Crystal & Symmetry & System & Functional & Remark & Result & experiment \\
\hline
hexagonal KC₂ & P6₃/mmc, hexagonal & - & r²SCAN+rVV10 & - & E_form -0.03 eV per atom & - \\
cubic InLa₃B(110) slab & Pm3̄m, cubic & - & r²SCAN+rVV10 & - & E_surf 0.93 J/m^2 & - \\
MoC on 2.2 nm HfO2 and 1 nm SiO2, cap plane with 2 Y, contact plane with 3 Ta and 1 Ti & - & - & PBEsol rigid separation & - & work per unit area to separate the interface into two free surfaces 5.61 J/m^2 & - \\
orthorhombic GaIr₂Eu₂C & Immm, orthorhombic & - & r²SCAN & - & cell volume per atom 20.6 Å^3/atom & - \\
monoclinic Ta₂La₃N₆ & C2/m, monoclinic & - & r²SCAN & - & E_form -1.20 eV per atom & - \\
tetragonal ZnBaBr₄ & I4₁/a, tetragonal & - & r²SCAN & - & ε_∞ (r2SCAN) 3.36 & - \\
orthorhombic NbAg₃S₄ & Pmn2₁, orthorhombic & - & r²SCAN & - & net magnetization 0.00 μB per atom & - \\
beta-Zr & Im-3m & no spin & r²SCAN & - & density 6.61 g cm⁻³; cohesive energy per atom 5.56 eV per atom; DOS at the Fermi level 1.69 per eV per atom & Zr (P63/mmc): cohesive energy = 610 kJ/mol (enthalpy of atomisation); Zr (β, bcc, Im-3m): density = 6.44 g/cm³ (high-temperature phase) \\
cubic TiFe₂Si & Fm3̄m, cubic & - & PBEsol & - & density 7.00 g cm⁻³ & - \\
monoclinic Al₂YLaO₆ & P2₁/c, monoclinic & - & r²SCAN & - & calculated smallest direct gap 4.98 eV & - \\
tetragonal Sc₂Sb & P4/nmm, tetragonal & - & r²SCAN+rVV10, with faces that a learned potential relaxed and DFT didn't & - & 5 nm particle formation energy from slabs optimized with a machine learning potential rather than DFT -0.686 eV per atom & - \\
rhombohedral LuNaTe₂ & R3̄m, rhombohedral & - & an optimally tuned hybrid (PBE-based, with a spin-orbit correction) & - & min. direct gap minus E_g (optimally tuned hybrid DFT) 1.29 eV & - \\
MoTe2, doped with 10^20.46 cm⁻³ Nb, grown at 800 °C with anion share 0.6 & - & - & our DFT code (r²SCAN) & - & log₁₀ of the hole density in cm⁻³ 20.46; E_A − E_V 0.0649 eV; log₁₀ of the solute saturation concentration in cm⁻³ 21.07; dopant chemical potential relative to saturation -0.282 eV & - \\
shandite-type Tl₂Pd₃S₂ & - & - & r²SCAN+rVV10 & - & net magnetization 0.00 μB per atom & - \\
rhombohedral Al₂Ta₄Ti₂C₅ & R3̄m, rhombohedral & - & r²SCAN & - & density 9.58 g cm⁻³; signed distance to the hull of all other phases (positive above) 55 meV/atom; cohesive energy per atom 7.36 eV per atom; DOS at the Fermi level 0.30 per eV per atom & - \\
cubic CuNiCa₂ & Fm3̄m, cubic & - & r²SCAN & - & density 4.05 g cm⁻³; signed distance to the hull of all other phases (positive above) 174 meV/atom; cohesive energy per atom 3.12 eV per atom; DOS at the Fermi level 0.61 per eV per atom & - \\
cubic Mg₃Dy & Fm3̄m, cubic & - & r²SCAN & - & density 4.04 g cm⁻³; signed distance to the hull of all other phases (positive above) -22 meV/atom; DOS at the Fermi level 0.46 per eV per atom & - \\
tetragonal MgI₂ & P4₂/nmc, tetragonal & - & r²SCAN+rVV10 & - & density 3.85 g cm⁻³; signed distance to the hull of all other phases (positive above) 67 meV/atom; cohesive energy per atom 2.71 eV per atom & MgI2 (P-3m1): density = 4.43 g/cm³ (observed density), cohesive energy = 174.3 kcal/mol (298 K) \\
Er2Pt & Pnma & (010) surface & r²SCAN & - & E_surf 1.21 J/m^2 & - \\
trigonal Hg₂SrF₆ & P3̄m1, trigonal & metal: Mg & r²SCAN & - & lower limit of the electrochemical stability window vs. Mg 3.63 V; theoretical Mg capacity of the first reduction plateau 89 mAh/g & - \\
rhombohedral Ni₄NdCa₂ & R3̄m, rhombohedral & - & r²SCAN & 4f moments left out; the magnetic order is undecided & maximum local magnetic moment 0.32 Bohr magnetons; net magnetization 0.00 T; modulus of the electron spin polarization P(E_F) 0.0 %; min(E_non-FM) − E_FM -2 meV per magnetic atom & - \\
orthorhombic AlTb & Pbcm, orthorhombic & - & r²SCAN & - & E_form -0.49 eV per atom & - \\
BaAgAs & P63/mmc & - & r²SCAN & - & calculated smallest direct gap 0.34 eV & - \\
monoclinic SnTi₂PbO₆(101̄) slab & C2/m, monoclinic & - & r²SCAN+rVV10 & - & E_surf 0.42 J/m^2 & - \\
SnHClBr(CH3) & - & - & r²SCAN-D4 & - & E_latt 68.4 kJ mol⁻¹; molar volume V_m 84.0 cm³/mol & - \\
BaAgSF & P4/nmm & - & r²SCAN & - & density 5.83 g cm⁻³; signed distance to the hull of all other phases (positive above) -35 meV/atom; cohesive energy per atom 4.45 eV per atom & - \\
orthorhombic TaYC₂ & Pmmn, orthorhombic & - & r²SCAN & - & E_form -0.50 eV per atom & - \\
Ge knocked out of SiC at +2.5% strain & - & - & VASP (LDA) & - & displacement threshold T_d 25.2 eV; electron threshold energy for knock-on displacement 544 keV; E_FP 14.8 eV; energy barrier for return 0.386 eV & - \\
tetragonal TaLi₂NaSe₄ & P4̄2m, tetragonal & - & HSE06 & - & calculated smallest direct gap 3.59 eV & - \\
Ca3SbAs & Pnma & - & HSE06 & - & calculated energy band gap 1.27 eV & - \\
orthorhombic Rh₂AcB₂(010) slab & Fddd, orthorhombic & - & r²SCAN & - & E_surf 1.34 J/m^2 & - \\
brucite MgO₂H₂ & P3̄m1, trigonal & - & r²SCAN+rVV10 & - & self-trapped hole (STH) binding energy 0.86 eV; separation between the STH level and the top of the valence band 2.79 eV & - \\